We ran rev-vdW-DF2//r2SCAN+rVV10 on the reaction Hf* + F* + HCl(g) → HfCl* + HF(g) at a top Hf atom (originally bonded to 5 F and 1 O) on F-covered amorphous HfO2 (6.7 F atoms/nm²) (surface area of 1.19 nm² per cell) (remark: not checked against measurements; one patch of a glass that a learned potential made; the surface is metastable, as it has a lower form) and found that its ΔE_rxn for the ligand-uptake step is 0.25 eV.

When the gas-phase reaction V(OMe)4 + H2O → V(OH)(OMe)3 + MeOH is calculated with transition-state theory on CCSD(T)//PBE0-D3(BJ) (remark: not checked against measurements; the saddle lies below the separated products; the barrier from the reactants' complex may be much higher), the log10 of the pseudo-first-order rate coefficient (s⁻¹) at 200 °C under 100 Pa of the co-reactant is 0.0, the log10 of the pseudo-first-order rate coefficient (s⁻¹) at 300 °C under 100 Pa of the co-reactant is 0.4 and the log10 of the pseudo-first-order rate coefficient (s⁻¹) at 400 °C under 100 Pa of the co-reactant is 0.8.

We ran harmonic transition-state theory on optB88-vdW//rev-vdW-DF2 on the formation of CH* and adsorbed atomic carbon from CHC* on molybdenum (110) precovered with O at an areal density of 6.2 at./nm² (in-plane cell area 1.12 nm²) (remark: the same calculation in rev-vdW-DF2 missed its lab check on clean surfaces' barriers) and found that its 200 °C forward rate constant, log10(k/s⁻¹) is -1.1, its 300 °C forward rate constant, log10(k/s⁻¹) is 1.4 and its 400 °C forward rate constant, log10(k/s⁻¹) is 3.2.

When a surface N atom (bonded to H and 2 Si; 3.5 Å below the adsorbate-free surface's top heavy atom) beside reacted MoF6 (split into F5Mo (on N) and F (on Si)) on amorphous Si3N4 slab terminated by NH2 (4.3 nm⁻²) and NH (4.3 nm⁻²) (adsorbate coverage of 0.86 per nm²) is calculated with r2SCAN on r2SCAN+rVV10 geometries (remark: one small patch, and a learned potential made the glass; the surface is metastable, as it has a lower form; other products may be lower), the initial-state Bader charge of N (no core hole) is -1.93 e and the net Bader charge of the core-ionized nitrogen atom, core-hole charge included is -1.56 e.

We ran CCSD(T) with measured sublimation enthalpies on the reaction Ir(MeCp)(cod)(g) + 9/2 CH3CH(CH3)OH(g) → Ir(s) + 9/2 CH3C(CH3)O(g) + 7 C2H4(g) (cod: 1,5-cyclooctadiene) and found that its enthalpy change of the reaction at 298 K is 4.87 eV.

When the gas-phase reaction between TaF5 and atomic H yielding TaF4 and HF by abstraction is calculated with transition-state theory with Eckart tunneling on ωB97M-V//ωB97X-D3(BJ) (remark: not checked against measurements; strong spin-orbit coupling is left out), the log10 of the reaction efficiency k/k_coll at 100 °C in the high-pressure limit is -12.2, the log10 of the reaction efficiency k/k_coll at 200 °C in the high-pressure limit is -10.1, the log10 of the reaction efficiency k/k_coll at 300 °C in the high-pressure limit is -8.7 and the log10 of the reaction efficiency k/k_coll at 400 °C in the high-pressure limit is -7.7.

We ran LAK ΔSCF on r2SCAN geometries on the O atom (of those within 4 Å) whose 1s level changes most at interstitial H (charge -1) in amorphous indium gallium oxide with an atomic In:Ga ratio of 1:2 (remark: not checked against measurements; a learned potential made the glass; some sites include a lasting rearrangement of the glass; most sites probably have a lower form) and found that its 1σ width of the O 1s core-level shift (CLS) distribution for 8 sites is 0.56 eV.

When the wet-etch step in which aqueous F⁻ breaks the Ge-Si bond of the SiGe cluster model Ge(SiH3)(OH)2-SiH3 (1 further explicit water, etchant at 1 mol/L, associative path) is calculated with PBE0-D3(BJ)/SMD//B3LYP-D4 (remark: this method missed its lab check; the change with temperature is unreliable; with so few waters the separated reactants lie too high, so the etchant seems too reactive; ωB97M-V's barriers for Ge and SiGe are far above those from measured etch rates), the lg(k/s⁻¹) per bond from Eyring theory at 80 °C and c(etchant) = 1 mol/L is -0.9.

We ran ωB97M-V//ωB97X-D3(BJ) on the gas-phase dissociation Al(iBu) → Al + iBu (remark: not checked against measurements) and found that its ΔE_diss(0 K) is 2.87 eV.

When S substituting for Mo at the (103)[010] symmetric tilt grain boundary in C11b MoSi2 (one solute atom per 0.99 nm²) is calculated with DFT (PBEsol) (remark: not checked against measurements), the ΔW_sep per solute atom (Rice-Wang), solute at the most stable site of either fracture surface, negative for embrittlement is -4.81 eV.

We ran r2SCAN+rVV10 on the reaction [C4H10O3P]* + Mo(cht)(CO)3 → [C4H10O3P]Mo(cht)(CO)2* + CO (Mo(cht)(CO)3 = tricarbonyl(cycloheptatriene)molybdenum) at a full inhibitor layer of butylphosphonic acid (bound by BuPO3H2 + OH* → PC4H10O3* + H2O; 3.4 per nm²), less one molecule per cell, on amorphous SiO2 surface with an OH density of 4.1 nm⁻² (A = 1.45 nm² per cell) (remark: not checked against measurements; an unconfirmed saddle; one patch of a glass that a learned potential made; the slab has a lower form) and found that its transition-state energy relative to the separated reactants is 0.65 eV and its activation energy E_a referenced to the adsorbed state is 1.29 eV.

When an O vacancy near the interface of Hf0.5Zr0.5O2/SiO2 on Si(001) (3.7 Å into the amorphous Hf0.5Zr0.5O2 from interface 3, the second interface of SiO2 with Hf0.5Zr0.5O2, at a site bonded to 2 Hf + 1 Zr) is calculated with HSE06 hybrid DFT (remark: one site in one model; a metastable level; not converged with the cell's size; this method missed its lab check), the E_t − E_v (+1/0), Si is 0.53 eV, the trap depth below the Si conduction band, +1/0 transition is 0.59 eV, the (+1/0) charge transition level above the VBM of amorphous Hf0.5Zr0.5O2 is 3.77 eV, the thermodynamic transition level (+1/0), energy below the conduction band minimum of amorphous Hf0.5Zr0.5O2 is 1.54 eV, the (+1/0) charge transition level above the VBM of amorphous SiO2 is 4.39 eV and the thermodynamic transition level (+1/0), energy below the conduction band minimum of amorphous SiO2 is 3.08 eV.